Simulation summary

When CuAg3F5 (P4/mbm) is calculated with r2SCAN, the calculated band-gap energy is 0.6 eV.